At the PBEsol level, CoU2S5 (C2/c, #15) shows a net spin moment of 0.4 μB per atom. At the PET-MAD-S 1.6 (machine-learned potential) level, SnCaSrP2 (Cmc21, #36) shows a Hill-averaged shear modulus G_H of 23.12 GPa, a Young's modulus (Voigt–Reuss–Hill average) of 59.05 GPa, an isotropic Poisson ratio (VRH) of 0.277, a longitudinal wave velocity of the polycrystalline aggregate of 4.438 km/s, a transverse wave speed c_T in a polycrystalline solid of 2.465 km/s and a Debye characteristic temperature from elastic data of 272.8 K. According to PET-OMat-S (machine-learned potential), Fe4CaSb12 skutterudite has a cell volume per atom of 23 Å³/atom. At the B1WC level, SrBi2S4 (R3m) shows a calculated minimum direct energy gap of 0.246 eV. At the r2SCAN+rVV10 level, Mo2CrO8 (P-3m1, #164) shows a mass density of 3.974 g cm⁻³, a mean nearest-neighbor separation of 1.767 Å, a unit cell dimension a of 5.570 Å, a lattice constant c of 5.783 Å and a mean distance d_avg of the 6 nearest atoms from the Cr site of 1.877 Å. According to PBEsol, AgMn2Hf3 (P4/mmm, #123) (at 15 GPa) (remark: doubtful: two programs disagree under PBEsol) has a 589 nm extinction coefficient of 3.262, a refractive index at 193 nm of 1.674 and a 193 nm extinction coefficient of 2.509. At the RPA@PBEsol level, Mn2Ge (P63/mmc) (no spin) (remark: doubtful: it includes the strain energy of another functional's geometry) shows an energy relative to the FM-initialized state of 262.9 meV per Mn atom. At the r²SCAN level, TaCsBr3 (P63/mmc, #194) (same cell size and shape as CsTaCl3) (remark: doubtful: the k-mesh, or the interpolation on it, may be too coarse) shows an average DOS within approximately ±0.2 eV of the Fermi level of 0.284 states/eV per atom. At the PBEsol level, ordered Ge0.5Si0.5O2 (P-421m, #113) (under biaxial strain of +1.6% in the (100) plane) shows a static ε_r of 13. At the optPBE-vdW level, AlCo2RuC (P4/mmm, #123) shows a cell volume per atom of 11 Å³/atom. According to PBEsol, WNbGe (P4/nmm, #129) has an average DOS within approximately ±0.2 eV of the Fermi level of 0.680 states/eV per atom. At the PET-OMat-S (machine-learned potential) level, TiSc4Se3 (Cmmm, #65) (remark: not the ground state) shows a cell volume per atom of 21 Å³/atom. According to r²SCAN, Co2Ag2In3Sb3 (P3m1, #156) (same cell size and shape as In3Cu2Co2Sb3) has a C33 of 183.4 GPa, a C44 of 50.59 GPa, an isotropic Poisson ratio (VRH) of 0.372, a longitudinal wave velocity of the polycrystalline aggregate of 4.390 km/s, a transverse wave speed c_T in a polycrystalline solid of 1.979 km/s and a Debye characteristic temperature from elastic data of 247.7 K. At the PET-OMat-S (machine-learned potential) level, InHg2AgSe2S2 (Cm, #8) shows a heat of formation of -0.3 eV per atom. According to PBEsol, TlTbS2 (R-3m, #166) has a cell volume per atom of 25 Å³/atom. At the LDA (VWN) level, Nb3HfC2P2 (P3m1, #156) shows an average DOS within approximately ±0.2 eV of the Fermi level of 0.251 states/eV per atom. According to r2SCAN+D3(BJ), C10H6Cl2N2S2 (P-1) (at 2 GPa) has a hole conductivity effective mass (directional harmonic mean) of 3.949 m_0. According to PBEsol+D3(BJ), Cd2Sr3O5 (Immm, #71) has a calculated electronic band gap of 0.0 eV. At the PBEsol level, Y6In3O2 (I4/mmm) shows an incompressibility of 72 GPa. At the PBEsol level, AlCo2Si2 (P-3m1, #164) (biaxially strained by -3% in the (0001) plane, cell otherwise fixed) shows an average DOS within approximately ±0.2 eV of the Fermi level of 0.261 states/eV per atom, an E_strain of 32.35 meV atom⁻¹ and a ⟨σ_∥⟩ (tension positive) of -15.34 GPa. According to BLYP, RhIr3La2Ge4 (P-4m2, #115) (at 20 GPa) (remark: doubtful: the k-mesh, or the interpolation on it, may be too coarse) has an average DOS within approximately ±0.2 eV of the Fermi level of 0.530 states/eV per atom. According to MACE-MPA-0 (machine-learned potential), GaHg2NaO4 (I-42m, #121) (remark: without LO-TO splitting) has a highest Γ-point phonon frequency of 551 1/cm. According to PBEsol, Mo3Cr4 (C2/m, #12) has a cell volume per atom of 13 Å³/atom. At the TM level, Sn2NbS6 (C2/m, #12) shows an average DOS within approximately ±0.2 eV of the Fermi level of 0.218 states/eV per atom. According to r²SCAN, Ta2AuCuAg4Te8 (I-4m2, #119) has a mass density of 6.795 g cm⁻³, a mean nearest-neighbor separation of 2.676 Å, a unit cell dimension a of 9.093 Å, a lattice constant c of 12.27 Å and a mean distance d_avg of the 4 nearest atoms from the Ta site of 2.688 Å. At the MACE-MPA-0 (machine-learned potential) level, Ti2Co3Al3 (P4mm) (remark: without LO-TO splitting) shows a highest Γ-point phonon frequency of 350 1/cm. At the r²SCAN level, InAu6Cr (P4/mmm, #123) (alternating spin-up and spin-down (110) planes) shows an average DOS within approximately ±0.4 eV of the Fermi level of 0.346 states/eV per atom, a maximum site-projected spin moment of 3.995 Bohr magnetons and an energy relative to the FM-initialized state of -5.57 meV per Cr atom. According to WC, Ni2PtCo3 (P3m1, #156) has a net spin moment of 1.1 μB per atom. According to evGW0@r2SCAN, Al4CO4 (Cmc21) (+2.25% shear strain between [010] and [100]) has a calculated minimum direct energy gap of 6.496 eV and a median photon energy hν for optical transitions of 12.04 eV. According to r²SCAN, BiInCs2Br6 (Fm-3m, #225) (under biaxial strain of -2% in the (001) plane) has a calculated minimum direct energy gap of 0.455 eV. At the HSE06 level, CaF2 (P42/mnm, #136) shows a calculated minimum direct energy gap of 8.920 eV and a hole conductivity effective mass (directional harmonic mean) of 4.562 m_0. In the lab, CaF2 (fluorite, Fm-3m) shows a smallest direct gap of 11.7 eV (single crystal, Γ15-Γ1 interband transition, above exciton peak, reflection spectra). According to r²SCAN, WZr4 (I4/m, #87) (same cell size and shape as Ta4W) has an average DOS within approximately ±0.2 eV of the Fermi level of 1.031 states/eV per atom.